DFT results

crystal  symmetry  system  measured  functional  result
β-Mg3As2  -  -  Mg3As2 (cubic, Ia-3): band gap 2.6 eV  HISS  calculated band gap by HISS 1.81 eV; calculated excess of the least direct gap over the band gap by HISS 0.33 eV
Ca1 Hf1 Pt2  Fm-3m  -  -  r2SCAN meta-GGA  magnetic moment 0.0 μB per atom
Al1 Bi1 Cl4 Te1  I-4  -  -  r2SCAN+rVV10  shear modulus 7 GPa; Young's modulus 18 GPa
TmCu3S3  R-3  -  TmCu3S3 (trigonal, P-3): density 6.3 g/cm³ (X-ray density)  HSE06 hybrid DFT  density 6.19 g/cm³; energy above competing phases -9 meV/atom
Cu4CdZnSn2S8  P-42m  -  -  r2SCAN's bands fitted to HSE06's (with spin-orbit coupling)  band gap of the bands used, in HSE06 with spin-orbit coupling 1.13 eV
Au5 Sr7  C2/m  -  -  r2SCAN meta-GGA  bulk modulus 30 GPa
Ge1 Pt1 S1  Pca2_1  -  -  HSE06 hybrid DFT  calculated least direct gap 2.01 eV
Au5 Ca4 Ge3  Cm  -  -  r2SCAN+rVV10  calculated band gap 0.0 eV
Cd1 Mg2 S5 Zn2  Cmc2_1  -  -  DD-r2SCANH with spin-orbit coupling  excess of the least direct gap over the band gap by DD-r2SCANH 0.00 eV
Ag1 Cu1 Ga2 S2 Te2  C2  -  -  r2SCAN+rVV10  lattice thermal conductivity along a at 300 K by the Boltzmann equation in r2SCAN 1.17 W/(m K); lattice thermal conductivity along b at 300 K by the Boltzmann equation in r2SCAN 0.96 W/(m K); lattice thermal conductivity along c at 300 K by the Boltzmann equation in r2SCAN 1.37 W/(m K); free path beyond which half of the heat is carried at 300 K by the Boltzmann equation in r2SCAN 15.7 nm; mean lattice thermal conductivity with one isotope of each element at 300 K by the Boltzmann equation in r2SCAN 1.24 W/(m K); share of the heat-carrying phonons' scattering that is by four-phonon collisions at 300 K by the Boltzmann equation in r2SCAN 22.8 %
In5 Se8  F-43m  -  -  r2SCAN+rVV10, with independent particles  film's extinction coefficient k at 365 nm 0.76; film's refractive index n at 365 nm 3.40
Co3 Fe2 Si1 (10-10) surface  P-3m1  -  -  r2SCAN meta-GGA  surface energy 2.7 J/m²
Ga1 O6 Sb1 Th1  P312  -  -  r2SCAN meta-GGA  lattice thermal conductivity in its best direction at 300 K by the Boltzmann equation in r2SCAN 10.05 W/(m K)
Mo1 Ti2 Zn1  P4/mmm  -  -  r2SCAN+rVV10  volume 16 Å³ per atom
Hf1 Pb1 S3  Pnma  -  -  Meep, on r2SCAN with the gap of HSE06  wire-grid extinction ratio at 193 nm 24.7 dB; wire-grid transmittance at 193 nm 29 %
Hf1 O4 Sr2  P4_2/ncm  -  -  r2SCAN meta-GGA  formation energy -3.4 eV per atom
In2 Mg1 Y3  Cmmm  -  -  r2SCAN meta-GGA  ratio of the second-greatest to the greatest of the three principal plasma energies 0.95; share of sunlight that a flat surface absorbs 44 %; transmittance of daylight through a film 10 nm thick 20 %; plasmonic quality −ε1/ε2 at 633 nm 0.06; reflectance at 633 nm 59 %; contrast of the reflectance between polarisations at 633 nm 4 points
Mg1 P1 Rh2 (041) surface  Cmcm  -  -  r2SCAN meta-GGA  work function 4.3 eV
rock-salt YSe  -  -  -  anisotropic Eliashberg theory in r2SCAN  superconducting temperature by anisotropic Eliashberg theory in r2SCAN, with any correction for spin-orbit coupling 6.8 K
O1 S3 Sb3  P6_3/m  -  -  r2SCAN+rVV10  formation energy -0.4 eV per atom
ScAlO3 perovskite  Pnma  temperature: 300  -  Boltzmann equation in the hybrid HSE06  mean lattice thermal conductivity at 300 K by the Boltzmann equation in HSE06 10.86 W/(m K); lattice thermal conductivity in its worst direction at 300 K by the Boltzmann equation in HSE06 10.09 W/(m K); ratio of the best direction's lattice thermal conductivity to the worst's at 300 K by the Boltzmann equation in HSE06 1.16; mean width of the phonons, as a share of their frequency, at 300 K by the Boltzmann equation in HSE06 1.30 %; share of the lattice thermal conductivity that is tunnelling between modes at 300 K by the Boltzmann equation in HSE06 6.22 %
Al5 Ga1 Mn4  P4/mmm  -  -  r2SCAN meta-GGA  ratio of the second-greatest to the greatest of the three principal plasma energies 1; share of sunlight that a flat surface absorbs 38 %; transmittance of daylight through a film 200 nm thick 0.00 %; plasmonic quality −ε1/ε2 at 555 nm 0.17; reflectance at 555 nm 59 %; contrast of the reflectance between polarisations at 555 nm 11 points
GeSe2  P-3m1  -  GeSe2 (phase not stated): formation enthalpy -93.2 kJ/mol (298.15 K)  optB86b-vdW  formation energy -0.1 eV per atom
Au1 Mg2 (312) surface  I4/mcm  -  -  r2SCAN meta-GGA  surface energy 0.9 J/m²